| formula | space group | case | theory | remark | result |
|---|---|---|---|---|---|
| BaScSi | P4/nmm | (100) surface, 7.2 Å film | WC | - | electronic density of states near the Fermi level (within about 0.2 eV) 1.277 states/eV per atom |
| ZrNbAlC(11-20) surface | P-6m2, hexagonal | film thickness 4.8 Å | r²SCAN | - | electronic density of states near the Fermi level (within about 0.2 eV) 0.567 states/eV per atom |
| RuIn3(100) surface | Pnma, orthorhombic | film thickness 3.6 Å | HSE06 | doubtful | electronic density of states near the Fermi level (within about 0.2 eV) 0.312 states/eV per atom |
| W4Rh5Zn | P4/mmm | (101) surface, 10.9 Å film | AM05 | - | electronic density of states near the Fermi level (within about 0.2 eV) 0.712 states/eV per atom |
| Nb4CoAs(101) surface | P4/mcc, tetragonal | film thickness 3.9 Å | vdW-DF-C09 | - | electronic density of states near the Fermi level (within about 0.2 eV) 0.991 states/eV per atom |
| LaZnAsN | P63mc, hexagonal | - | PBEsol | - | electronic density of states near the Fermi level (within about 0.2 eV) 0.954 states/eV per atom; G_VRH 23.78 GPa; VRH-averaged elastic modulus E 64.48 GPa; C11 127.7 GPa; C12 93.94 GPa; C13 54.22 GPa |
| ScZrTiAl(100) surface | P4/nmm, tetragonal | film thickness 10.4 Å | HSE06 | - | electronic density of states near the Fermi level (within about 0.2 eV) 0.816 states/eV per atom |
| LaRuZn | - | (10-10) film, about 12 Å thick (on the ordered crystal's own axes), with Pr for the outermost La | PBEsol | doubtful | electronic density of states near the Fermi level (within about 0.2 eV) 1.069 states/eV per atom; largest local spin magnetic moment μ_spin 1.094 Bohr magnetons |
| ScRu4Sn3 | I4/mmm, tetragonal | - | r²SCAN | - | electronic density of states near the Fermi level (within about 0.2 eV) 0.184 states/eV per atom |
| SrZnSn2 | P21/m, monoclinic | - | PBEsol | - | electronic density of states near the Fermi level (within about 0.2 eV) 0.245 states/eV per atom; G_VRH 24.21 GPa; VRH-averaged elastic modulus E 61.91 GPa; Poisson's ratio (Hill) 0.279; polycrystalline longitudinal sound velocity 3.587 km s⁻¹; polycrystalline shear wave velocity 1.987 km s⁻¹ |
| PdNiSn4 | P21/c | (010) surface, 13.9 Å film | r²SCAN | doubtful | electronic density of states near the Fermi level (within about 0.2 eV) 0.343 states/eV per atom |
| VCo3Ni3(0001) surface | P63/m, hexagonal | film thickness 10.0 Å | PBEsol | doubtful | electronic density of states near the Fermi level (within about 0.2 eV) 0.996 states/eV per atom; spin polarization near the Fermi level -40.70 %; largest local spin magnetic moment μ_spin 1.542 Bohr magnetons |
| Sc2Au2Zn3 | - | slab cut parallel to the (100) plane, ≈9-Å-thick layer with the outermost Au substituted by Ag, indices in the ordered crystal's lattice basis | HSE06 | - | electronic density of states near the Fermi level (within about 0.2 eV) 0.498 states/eV per atom |
| Sc3Ni2Ga(110) surface | P4/mmm, tetragonal | film thickness 6.7 Å | LDA | - | electronic density of states near the Fermi level (within about 0.2 eV) 0.728 states/eV per atom |
| Nb2Co2In(101) surface | P4/mbm, tetragonal | film thickness 8.4 Å | PBEsol | - | electronic density of states near the Fermi level (within about 0.2 eV) 0.972 states/eV per atom |
| FePt5 | P-62m | (10-10) surface, 12.4 Å film | PBEsol | - | electronic density of states near the Fermi level (within about 0.2 eV) 1.288 states/eV per atom; spin polarization near the Fermi level -0.17 %; largest local spin magnetic moment μ_spin 3.269 Bohr magnetons |
| Ta5W4Zn | P4/mmm | (101) surface, 12.7 Å film | r2SCAN+SOC | - | electronic density of states near the Fermi level (within about 0.2 eV) 0.617 states/eV per atom |
| IrNiSi(110) surface | F-43m, cubic | film thickness 15.4 Å | r²SCAN | - | electronic density of states near the Fermi level (within about 0.2 eV) 0.506 states/eV per atom |
| Fe5Co3PdNi(110) surface | P4mm, tetragonal | film thickness 5.7 Å | HISS | - | electronic density of states near the Fermi level (within about 0.2 eV) 0.180 states/eV per atom; spin polarization near the Fermi level 28.84 %; largest local spin magnetic moment μ_spin 3.432 Bohr magnetons |
| TiAl2(010) surface | Pmmn, orthorhombic | film thickness 9.4 Å | PBEsol | - | electronic density of states near the Fermi level (within about 0.2 eV) 0.828 states/eV per atom |
| Co2Al5 | R-3m, rhombohedral | - | BEEF-vdW | - | electronic density of states near the Fermi level (within about 0.2 eV) 0.545 states/eV per atom; spin polarization near the Fermi level -20.95 %; largest local spin magnetic moment μ_spin 0.675 Bohr magnetons |
| Pd4Ag3 | I4/mmm, tetragonal | - | HSE06 | - | electronic density of states near the Fermi level (within about 0.2 eV) 0.380 states/eV per atom |
| Ba2TaS2Se2(100) surface | I4/mmm, tetragonal | film thickness 9.5 Å | rev-vdW-DF2 | - | electronic density of states near the Fermi level (within about 0.2 eV) 0.342 states/eV per atom |
| LaOsGe3(100) surface | I4mm, tetragonal | film thickness 8.8 Å | PBEsol | doubtful | electronic density of states near the Fermi level (within about 0.2 eV) 0.512 states/eV per atom |